DFT (r2SCAN) gives YCoAl5 (space group P4/mmm) a formation energy of -0.46 eV per atom.